Calculated properties

orthorhombic Ni3Cu2Ti (Imm2)
functional: GGA-PBEsol
formation energy: -0.2 eV/atom

chalcopyrite lithium aluminum telluride
functional: LAK
remark: doubtful: it includes the strain energy of another functional's geometry
formation energy: -0.8 eV/atom

hexagonal Ga6Au3Sr2 (P-62m)
functional: HSE
remark: doubtful: it includes the strain energy of another functional's geometry
formation energy: -0.5 eV/atom

tetragonal TaCs2Br4I2 (I4/mmm)
functional: GGA-PBEsol
formation energy: -1.4 eV/atom

InPd4Bi2Sb (Imm2)
functional: r²SCAN+SOC
remark: doubtful: it includes the strain energy of another functional's geometry
formation energy: -0.4 eV/atom

tetragonal SnIn4Te5 (I4/mmm)
functional: r²SCAN
formation energy: -0.4 eV/atom

cubic Ru2TaMg (Fm-3m)
functional: PET-OMAD-S (machine-learned potential)
formation energy: -0.3 eV/atom

monoclinic MgSbSe2I (C2/m)
functional: LDA
remark: doubtful: it includes the strain energy of another functional's geometry
formation energy: -0.8 eV/atom

hexagonal GaZnMg (P-6m2)
functional: MS-PBEl
remark: doubtful: it includes the strain energy of another functional's geometry
formation energy: -0.1 eV/atom

orthorhombic Ta2TiSi6 (C222)
functional: GGA-PBEsol
formation energy: -0.6 eV/atom

tetragonal GaCd2LiS4 (I-42m)
functional: MACE-MPA-0 (machine-learned potential)
formation energy: -0.8 eV/atom

tetragonal PtPd5Yb2 (I4/mmm)
functional: OFR2
formation energy: -0.8 eV/atom

rhombohedral Ti2GeN (R-3m)
functional: LDA
remark: doubtful: it includes the strain energy of another functional's geometry
formation energy: -1.4 eV/atom

rhombohedral AlGa2Ca4 (R-3m)
functional: WC
remark: doubtful: it includes the strain energy of another functional's geometry
formation energy: -0.3 eV/atom

AgAu2Sn (Cmc21)
functional: HSE
formation energy: 0.0 eV/atom

monoclinic In9Rh2 (P21/c)
functional: r²SCAN
formation energy: -0.3 eV/atom

tetragonal FeMn2B2 (P4/mbm)
functional: r²SCAN
remark: doubtful: it includes the strain energy of another functional's geometry
formation energy: -0.3 eV/atom

monoclinic ordered Cr2Mo0.5W0.5S2Se4 (Cm)
functional: r²SCAN+rVV10
remark: doubtful: it includes the strain energy of another functional's geometry
formation energy: -0.6 eV/atom

MgCu2I4 (I-42m)
functional: PBEsol+D3(BJ)
formation energy: -0.8 eV/atom

tetragonal Bi2HgSn2 (P4/mbm)
functional: OFR2
remark: doubtful: it includes the strain energy of another functional's geometry
formation energy: 0.1 eV/atom

tetragonal Zn8Cu (I4/mmm)
functional: PET-MAD-S 1.6 (machine-learned potential)
formation energy: 0.0 eV/atom

trigonal Al2NbZr3C2 (P3m1)
functional: r²SCAN+D3(BJ)
formation energy: -0.7 eV/atom

orthorhombic ordered Cd0.25Hg0.75Se0.5S0.5 (Cmm2)
functional: PET-MAD-S 1.6 (machine-learned potential)
formation energy: -0.4 eV/atom

cubic AgTa3 (Pm-3n)
functional: r²SCAN
formation energy: 0.3 eV/atom